First-principles data

| Compound | Space group | System | lab value | Method | Remark | Result |
|---|---|---|---|---|---|---|
| LaY2Al3O9 | Cm | - | - | MACE-MPA-0 (machine-learned potential) | without LO-TO splitting | ω_max(Γ) 815 cm^-1 |
| Lu6Al2O | Fm-3m | - | - | PBEsol | - | ΔH_f -0.82 eV atom⁻¹ |
| U2Ni3Al | P63/mmc | +2.4% uniaxial strain along [11-20] | - | PBEsol | - | volume 14.7 Å³ per atom |
| V2MoSn | Ama2 | - | - | r2SCAN | doubtful: the average over energy may be far from the value at the Fermi level itself, and can even change the other way | density of electronic states g(E) within roughly 0.2 eV on either side of the Fermi level 0.508 states/eV per atom |
| Pb2NbTaO6 | P4/mmm | P = 4 GPa | - | PBEsol+DMFT | - | calculated band-gap energy 0.00 eV |
| C6H4BrNO | P21/c | P = 6 GPa | - | HSE06+D3 | - | conduction-band effective mass 2.62 m0 |
| ZrCo2Al | P4/mmm | P4/mmm order with 33% unlike pairs | - | PBEsol | - | volume 13.5 Å³ per atom |
| GaAlAs2 | P-4m2 | [100], [001] shear strain component = +1.8% | - | AM05 | - | conduction-band effective mass 0.07 m0 |
| Sn2SO5 | P-421c | - | - | HISS | - | calculated direct band gap 5.037 eV |
| Cs3RbOI2 | Immm | +1% isotropic strain within the (001) plane | - | LDA | - | energy difference ΔE with respect to the unstrained lattice 0.780 meV atom⁻¹; average in-plane stress (σ_xx + σ_yy)/2 (tensile > 0) 0.333 GPa |
| FePt5 | Cmmm | - | - | PET-OMat-S (machine-learned potential) | without LO-TO splitting | ω_max(Γ) 191 cm^-1 |
| CoPtCu5 | R3m | - | - | MACE-MPA-0 (machine-learned potential) | - | volume 12.6 Å³ per atom |
| Sc6In2CN | P4/mmm | - | - | MS1 | - | ΔH_f -0.97 eV atom⁻¹ |
| NiIn4 | Im-3m | - | - | HSE06 | - | ΔH_f -0.05 eV atom⁻¹ |
| LiCuAl2Se2S2 | C2 | - | - | r2SCAN | - | conduction-band effective mass 0.33 m0 |
| NbZn2Tl | P4/mmm | - | - | PBEsol | - | ΔH_f 0.07 eV atom⁻¹ |
| SrCaRh2O6 | C2/m | - | - | r2SCAN | - | volume 11.6 Å³ per atom |
| CaMgPH | R-3m | +2% isotropic strain within the (0001) plane | - | PET-MAD-S 1.6 (machine-learned potential) | - | energy difference ΔE with respect to the unstrained lattice 5.473 meV atom⁻¹; average in-plane stress (σ_xx + σ_yy)/2 (tensile > 0) 2.307 GPa |
| Ge3Pb4C5 | P3m1 | - | - | PBEsol | - | ΔH_f 0.96 eV atom⁻¹ |
| Pt5Zn | P4/mmm | - | - | PET-OMat-S (machine-learned potential) | without LO-TO splitting | ω_max(Γ) 206 cm^-1 |
| Co3IrGe4 | C2/m | - | - | AM05 | - | density of electronic states g(E) within roughly 0.2 eV on either side of the Fermi level 0.550 states/eV per atom |
| RuSi (ruthenium monosilicide) | P63/mmc | - | - | LDA | doubtful: it includes the strain energy of another functional's geometry | total energy with respect to the P4/nmm structure 86.10 meV atom⁻¹ |
| LaY2Co2B2P3 | I4/mmm | - | - | PBEsol | - | volume 16.6 Å³ per atom |
| TcF6 (technetium(VI) fluoride) | R-3 | - | - | LDA | - | calculated band-gap energy 0.00 eV |
| HfVTi3S10 | P3m1 | - | - | rev-vdW-DF2 | - | ΔH_f -1.40 eV atom⁻¹ |
| PdPtCu2O4 | P2/m | -2% axial strain in the [001] direction | - | r2SCAN | - | R(589 nm) 67.52 %; refractive index at a wavelength of 589 nm 1.195; imaginary part of the refractive index at 589 nm 3.147; refractive index at a wavelength of 193 nm 1.052; imaginary part of the refractive index at 193 nm 1.154 |
| Zr3Bi2Ga | Cmcm | - | - | PET-OMAD-S (machine-learned potential) | - | G_VRH 38.22 GPa; Hill Young's modulus E_H 100.7 GPa; Voigt-Reuss-Hill Poisson ratio ν_VRH 0.318; polycrystalline P-wave velocity 3.953 km s⁻¹; shear sound speed (polycrystalline) 2.042 km s⁻¹; elastic-constant Debye temperature T_D 239.4 K |
| FePt6Ni | P4/mmm | - | - | r2SCAN-L | doubtful: it includes the strain energy of another functional's geometry | ΔH_f -0.11 eV atom⁻¹ |
| CdHgZn2Te4 | Cm | - | - | Stillinger-Weber (force field) | - | G_VRH 18.70 GPa; Hill Young's modulus E_H 49.68 GPa; Voigt-Reuss-Hill Poisson ratio ν_VRH 0.328; polycrystalline P-wave velocity 3.382 km s⁻¹; shear sound speed (polycrystalline) 1.709 km s⁻¹; elastic-constant Debye temperature T_D 181.7 K |
| Zr3CrIn2C2 | P3m1 | - | - | WC | - | density of electronic states g(E) within roughly 0.2 eV on either side of the Fermi level 0.362 states/eV per atom; DOS spin polarization near E_F 22.59 %; largest atomic spin magnetic moment 1.990 μB |
| Nb2C (niobium subcarbide) | P-3m1 | +1.5% isotropic strain within the (10-10) plane | unstrained Nb2C (Mo2C type, P-3m1): density 7.85 g/cm³ (x-ray); unstrained Nb2C (Mo2C type, pseudohexagonal, P-3m1): a = 3.128, c = 4.974 Å | r2SCAN | - | c-axis length 5.055 angstrom; D_calc 7.621 g/cm3; average nearest-neighbor distance 2.187 angstrom; minimum distance from C to its nearest neighbors 2.187 angstrom; distance from carbon to the furthest atom in its first coordination sphere 2.216 angstrom; perpendicular strain ε_⊥ along the (10-10) normal -1.174 % |
| MgP2O6 | P-31m | - | - | HSE12 | - | calculated direct band gap 9.398 eV |